{"compound": "zincblende gallium antimonide", "space_group": "F-43m", "system": "Sc_Ga", "method": "r²SCAN+rVV10", "minimum Sc–Sb interatomic distance in charge state 0 [Å]": 2.77, "distance of the Sc atom from the lattice site, charge 0 [Å]": 0.21}
{"compound": "monoclinic ZrO₂(001) hydroxylated to 7.5 bridging OH/nm²", "system": "reaction O-TiCl3* + H2O → O-TiCl2(OH)* + HCl (co-reactant's ligand exchange; following O-H* + TiCl4 → O-TiCl3* + HCl; the grafted Ti is bonded to two O and one OH of the surface), calculated in a cell of 1.07 square nanometers", "method": "transition-state theory on r²SCAN+rVV10", "remark": "this method missed its lab check on barriers; a lower path may exist; the barrier may be largely the molecule's release from another site", "decadic logarithm of the rate of passage over the barrier (s⁻¹ per empty site) starting from gas at 1 Torr and 300 °C": -2.8, "decadic logarithm of the rate of passage over the barrier (s⁻¹ per empty site) starting from gas at 1 Torr and 400 °C": -2.2, "log10(kf/s⁻¹) at 100 °C starting from the adsorbed pre-reaction complex": -9.9, "log10(kf/s⁻¹) at 200 °C starting from the adsorbed pre-reaction complex": -5.2, "log10(kf/s⁻¹) at 300 °C starting from the adsorbed pre-reaction complex": -2.1, "log10(kf/s⁻¹) at 400 °C starting from the adsorbed pre-reaction complex": 0.0}
{"compound": "AlH₃F* on Al-terminated D0₂₃ (tI16) ZrAl₃(110)", "method": "rev-vdW-DF2", "remark": "this method missed its lab check", "formation energy relative to Al(s), HF(g) and H₂(g) [eV]": -2.49}
{"compound": "P on Si's site near the interface of SiO2 on Si(001) (model 3)", "system": "d = 1.5 Å from interface 2 into a-SiO₂, local coordination 4 × O", "method": "HISS", "remark": "one site in one model; includes a wider rearrangement of the stack; not converged with the cell's size; the same calculation in HSE06 missed its lab check", "U_eff (q = 0) [eV]": -0.03}
{"compound": "HfO₂(-111) (monoclinic, clean surface)", "system": "Cl atom (bonded to Cl) of intact adsorbed Cl2, surface concentration Γ = 0.76 nm⁻²", "method": "HSE06 ΔSCF on r²SCAN+rVV10 geometries", "remark": "its lab check passed, but had no case like this; at best metastable, as a reacted form is lower; less sure, as electrons probably drifted into a level that the hole pulls down", "Cl 2p3/2 core-level binding energy (CLBE, from the surface's pre-adsorption vacuum level, aligned to one measured peak) [eV]": 205.52}
{"compound": "substitutional aluminum (Al_Zr) near the interface in an amorphous ZrO₂-on-Al₂O₃ stack, both layers amorphous", "system": "d = 0.7 Å from interface 1 into a-ZrO₂, local coordination 7 × O", "method": "DFT (r2SCAN)", "remark": "one site in one model; shallow levels aren't counted; includes a wider rearrangement of the stack", "stable charge state q at EF = EV (amorphous ZrO₂) [e]": 1, "most stable charge state when EF lies at the CBM of a-ZrO₂ [e]": -1}
{"compound": "a-InGaZnO₄ at a low density of 5.24 g/cm³", "system": "nearest metal to an H on metal at an O vacancy holding one H (charge -1; with two electrons trapped on metals)", "method": "LAK on r²SCAN geometries", "remark": "such values missed their lab check; a learned potential made the glass; some sites may ionize in a larger cell; some sites include a lasting rearrangement of the glass; most sites are probably less stable than at charge +1", "mean absolute ⁷¹Ga NQCC (C_Q) across 16 sites where that atom is Ga [MHz]": 16.8, "magnitude of the weakest ⁷¹Ga NMR quadrupolar coupling C_Q among 16 such Ga sites [MHz]": 4.8, "⁷¹Ga QCC magnitude (C_Q), max. of 16 sites where the metal is Ga [MHz]": 30.6, "1σ spread in the absolute ⁷¹Ga quadrupole coupling constant C_Q across 16 sites where the atom is Ga [MHz]": 7.3, "average magnitude of ⁷¹Ga C_Q in GaO_3H_1 environments (13 sites) [MHz]": 17.5}
{"compound": "a-InZnO (In:Zn = 1:3)", "system": "Zn atom (bonded to 4 O; 3.03 Å from the defect) at an O vacancy (charge +2; the missing O was bonded to 4 Zn; nearest metals Zn at 1.5 Å, Zn at 1.9 Å, Zn at 2.8 Å, Zn at 2.9 Å and Zn at 3.0 Å)", "method": "DFT (r2SCAN)", "remark": "such values missed their lab check; a learned potential made the glass; includes a lasting rearrangement of the glass", "⁶⁷Zn NQCC (C_Q) [MHz]": 25.5, "EFG asymmetry parameter η": 0.23}
{"compound": "reaction Ti(N(CH3)2)2Cl2* → Ti(N(CH3)2)Cl2* + N(CH3)2* on Al-terminated Al3Ti(110) precovered with 2.9 N(CH3)2 per nm²", "system": "1.4 nm² of surface per periodic cell", "method": "RPBE//rev-vdW-DF2", "remark": "the layer rearranges into a higher form than its reference, and a lower one may exist", "TS energy vs. gas-phase reactant [eV]": 3.37, "ETS(covered) − ETS(clean), both relative to the gas phase [eV]": 3.01}
{"compound": "SiO₂ on strained Si₀.₅Ge₀.₅(001), lattice-matched in-plane to Si", "system": "Si dangling bond (backed by two Si and one Ge, a centre of the Pb family) with added F near the interface, depth in Si₀.₅Ge₀.₅ = 0.9 Å, relative to interface 1", "method": "DFT (r2SCAN)", "remark": "one site in one model; the site was built around H, so may be tight; a lower structure may be missing; the passivant doesn't stay bonded at the defect; the defect moves or rebonds away from this site; its rebonding leaves an atom further out short of a bond; not checked against measurements", "binding energy of F relative to a free F atom (positive if bound), charge state -1 before and after binding [eV]": 3.93}
{"compound": "a-GaZnO (Ga:Zn = 1:5)", "system": "O atom (bonded to 1 Ga and 2 Zn; to 1 Ga and 3 Zn without the defect; 2.70 Å from the defect) at an O vacancy holding two H (charge 0; as two H on metals; the missing O was bonded to 2 Ga and 1 Zn; nearest metals Ga at 1.8 Å, Zn at 2.0 Å, Ga at 2.8 Å, Zn at 3.2 Å and Zn at 3.3 Å)", "method": "LAK on r²SCAN geometries", "remark": "such values missed their lab check; a learned potential made the glass; includes a lasting rearrangement of the glass", "¹⁷O QCC (C_Q) [MHz]": 4.00}
{"compound": "atomic carbon incorporated interstitially just below the Al-terminated (110) facet of Al₃Ta", "system": "C coverage of 1.4 atoms/nm², most favorable site 2.15 to 5 Å beneath the surface", "method": "rev-vdW-DF2", "maximum relaxation distance of any host atom [Å]": 0.22, "host strain energy E_strain [eV]": 0.48}
{"compound": "gaseous HfCpBr3", "system": "name: tribromo(cyclopentadienyl)hafnium", "method": "binary-encounter-Bethe (BEB) theory on G0W0 levels//ωB97X-D3(BJ)", "remark": "not checked against measurements", "total electron ionization cross section at 10 eV [Å²]": 0.102, "total electron ionization cross section at 12 eV [Å²]": 1.71, "total electron ionization cross section at 15 eV [Å²]": 6.15, "total electron ionization cross section at 20 eV [Å²]": 13.0, "total electron ionization cross section at 30 eV [Å²]": 21.7, "total electron ionization cross section at 50 eV [Å²]": 27.8}
{"compound": "aqueous hydrolysis of the Si-O bond of Si(NH₂)₃-OSiH₃ (SiON cluster model) assisted by NH₃", "system": "3 extra explicit H2O, [etchant] = 1 M, associative pathway", "method": "r²SCAN-D4/SMD//B3LYP-D4", "remark": "this method missed its lab check; the change with temperature is unreliable; probably overstates the barrier, as another protonated group would leave first", "decadic logarithm of the Eyring–Polanyi rate per bond in s⁻¹ at 80 °C with etchant at 1 mol dm⁻³": 1.8}
{"compound": "Li-Y co-doped h-BN-like ZnO (4.17% Li, 4.17% Y of cation sites), constrained to be planar", "system": "zero pressure, one Zn₄₄Li₂Y₂O₄₈ SQS", "method": "r²SCAN+rVV10", "V per cation [Å³]": 22.77, "lattice constant ratio (c/a)": 1.304}
{"compound": "bare bixbyite In2O3(111)", "system": "C atom (bonded to 2 H, N and C; C-N 1.46 Å, C-C 1.53 Å; one of 3 alike) of intact adsorbed Hf(NEtMe)4, coverage 0.56 per nm²", "method": "r²SCAN ΔSCF on r²SCAN+rVV10 geometries", "remark": "not checked against measurements", "ΔBE(C 1s) vs. gas-phase TEMAHf (reference C bonded to 2 H, N and C) [eV]": 0.00, "initial-state component of the C 1s CLS relative to C bonded to 2 H, N and C in gaseous TEMAH [eV]": 0.87, "final-state term of the C 1s CLS (total minus initial-state part) relative to C bonded to 2 H, N and C in gaseous TEMAH [eV]": -0.87}